When tetragonal Ni3Zn2In in P4/mmm is calculated with r2SCAN meta-GGA, the absorption of a small sphere in water (400 to 700 nm) is 24 μm²/μm³ and the absorption of a small sphere in water (700 to 1350 nm) is 6.4 μm²/μm³.

We ran r2SCAN meta-GGA on orthorhombic Y5MgRh6 in Immm and found that its absorption of a small sphere in water (400 to 700 nm) is 24 μm²/μm³ and its absorption of a small sphere in water (700 to 1350 nm) is 5.9 μm²/μm³.

When YCo4Ge6 in I-42m is calculated with r2SCAN meta-GGA, the absorption of a small sphere in water (400 to 700 nm) is 8.9 μm²/μm³ and the absorption of a small sphere in water (700 to 1350 nm) is 3.6 μm²/μm³.

We ran r2SCAN meta-GGA on monoclinic PdAu3In2 in C2/m and found that its absorption of a small sphere in water (400 to 700 nm) is 20 μm²/μm³ and its absorption of a small sphere in water (700 to 1350 nm) is 2.7 μm²/μm³.

When tetragonal LaTiIr2Al in I-4m2 is calculated with r2SCAN meta-GGA, the absorption of a small sphere in water (400 to 700 nm) is 12 μm²/μm³ and the absorption of a small sphere in water (700 to 1350 nm) is 6.0 μm²/μm³.

When tetragonal Ni5Zn4Al in P4/mmm is calculated with r2SCAN meta-GGA, the absorption of a small sphere in water (400 to 700 nm) is 26 μm²/μm³ and the absorption of a small sphere in water (700 to 1350 nm) is 5.6 μm²/μm³.

When V4InAl in P4/mmm is calculated with r2SCAN meta-GGA, the absorption of a small sphere in water (400 to 700 nm) is 9.3 μm²/μm³ and the absorption of a small sphere in water (700 to 1350 nm) is 3.4 μm²/μm³.

We ran r2SCAN meta-GGA on tetragonal Ta3W2Pd in P4/mmm and found that its absorption of a small sphere in water (400 to 700 nm) is 12 μm²/μm³ and its absorption of a small sphere in water (700 to 1350 nm) is 3.5 μm²/μm³.